Calculated properties

Formula  Symmetry  Functional  Result
Y7BiSe5  No. 63  r2SCAN+rVV10  DOS at EF with SOC 0.51 per eV per atom
ordered Ba0.5Sr0.5InSn  No. 194  r2SCAN meta-GGA  DOS at EF with SOC 0.11 per eV per atom
AgNiTe2  No. 166  r2SCAN meta-GGA  DOS at EF with SOC 0.49 per eV per atom
Hg3Tl6Se2S  No. 12  r2SCAN+rVV10  DOS at EF with SOC 0.06 per eV per atom
Hf2ZrNi2Pd2As4  No. 6  r2SCAN meta-GGA  DOS at EF with SOC 0.11 per eV per atom
Ag2Ga2Sn  No. 127  r2SCAN meta-GGA  DOS at EF with SOC 0.35 per eV per atom
Ti5Sn3  No. 193  r2SCAN meta-GGA  DOS at EF with SOC 0.68 per eV per atom
Pt5Ag2ZnB2  No. 127  r2SCAN meta-GGA  DOS at EF with SOC 0.28 per eV per atom
Mg6Ir2Cu  P-3m1  r2SCAN meta-GGA  DOS at EF with SOC 0.40 per eV per atom; cohesive energy including spin-orbit coupling 3.24 eV/atom
SrAuIn3  I4mm  r2SCAN meta-GGA  DOS at EF with SOC 0.37 per eV per atom
CaAu2Ga2  No. 139  r2SCAN meta-GGA  DOS at EF with SOC 0.44 per eV per atom
YMgPdPt  No. 216  r2SCAN meta-GGA  DOS at EF with SOC 0.53 per eV per atom